Simulation summary

HfTa2Mn3 (#139), I4/mmm order with 67% unlike pairs by MACE-MPA-0 (machine-learned potential) => shear modulus (Hill average) 107.0 GPa, Young's modulus (Hill average) 275.7 GPa, highest zone-centre vibration of the computed cell 253.6 cm⁻¹, energy relative to the P4/mmm order 4.234 meV/atom, Poisson's ratio (Hill average) 0.289, longitudinal speed of sound in a polycrystal 5.213 km/s
HfSn2S2Se4 (#156) by B3LYP => calculated band gap 1.65 eV
La10Ag8ZnAu (#139) by DFT-r2SCAN => formation energy -0.33 eV per atom
Hf2Pt2GaBi (P-4m2) by DFT-r2SCAN (remark: doubtful) => mean electron effective mass 0.77 electron masses
V4Al3 (#139) by PET-OMAD-S (machine-learned potential) => shear modulus (Hill average) 57.17 GPa, Young's modulus (Hill average) 150.5 GPa, elastic constant C11 178.2 GPa, elastic constant C12 140.3 GPa, elastic constant C13 94.75 GPa, elastic constant C33 211.7 GPa
O1-NiO2 (P-3m1) by DFT-HSE06 (remark: doubtful: it includes the strain energy of another functional's geometry) => formation energy -0.66 eV per atom
FeRh2Al3 (#123) by PET-OMat-S (machine-learned potential) => formation energy -0.85 eV per atom
ordered Hg0.25Zn0.75Se0.125S0.125Te0.75 (#8) by SevenNet-l3i5 (machine-learned potential) => volume 29.3 Å³ per atom
CuGeBiSe (#160) by DFT-r2SCAN => volume 25.8 Å³ per atom
Lu2CoCuO6 (R-3) by PET-OMat-S (machine-learned potential) => elastic constant C44 25.13 GPa, Poisson's ratio (Hill average) 0.366, longitudinal speed of sound in a polycrystal 4.347 km/s, transverse speed of sound in a polycrystal 1.999 km/s, elastic Debye temperature 304.4 K
MoCoPt2 (#25), spins up-up-down-down by WC => net magnetic moment 0.00 μB per atom
C23H6F10O2S2 (#2), at 2 GPa by optB86b-vdW => calculated smallest direct gap 1.111 eV
Pb2ZnO3 (#164) by DFT-r2SCAN => formation energy -1.02 eV per atom
AgY3As2Te2 (P-4m2) by DFT-HSE06 => calculated band gap 1.68 eV
Na6Si2O7 (#13) by DFT-PBEsol => mean electron effective mass 0.46 electron masses
C26H34N4 (#2) by HSE06+D3 => calculated smallest direct gap 2.473 eV, hole mass (harmonic mean over directions) 1.810 m_e
Fe2CrCSn (P4/mmm) by DFT (LDA) => density of states within about 0.2 eV of the Fermi level 0.883 states/eV per atom, spin polarisation near the Fermi level -32.93 %, largest spin moment on one atom 1.496 μB
wolframite-type GaTaO4 (P2/c), +3% biaxial strain in the (001) plane, other dimensions held by DFT-HSE06 => mean distance to the nearest neighbour 1.950 Å, shortest distance from Ga to its first shell of neighbours 1.991 Å, longest distance from Ga to its first shell of neighbours 2.130 Å
C6H2B2F2Se4 (#2) by mBEEF => calculated smallest direct gap 3.442 eV
TiTaCo (Fmmm) by AM05 => calculated band gap 0.00 eV
Ti6RuPd (#200) by DFT-PBEsol => density 6.676 g/cm³, mean distance to the nearest neighbour 2.558 Å, lattice constant a 4.974 Å, mean distance from the Ru site to its 12 nearest neighbours 2.780 Å
AgCuZnGeTe4 (#82) by SOGGA => density of states within about 0.2 eV of the Fermi level 0.108 states/eV per atom
Mg2Ge3ZnS6 (#10) by DFT-r2SCAN => formation energy -0.72 eV per atom
Cr2Ir (#227), +1% biaxial strain in the (001) plane, other dimensions held by DFT-PBEsol => density of states within about 0.2 eV of the Fermi level 0.786 states/eV per atom, energy relative to the unstrained cell 5.238 meV/atom, mean in-plane stress, positive in tension 6.750 GPa